{"formula": "cubic Ac2 Fe1 Na1 O6", "sg": "No. 225", "xc": "r²SCAN+rVV10", "remark": "not the ground state", "average volume per atom [A^3/atom]": 12.4}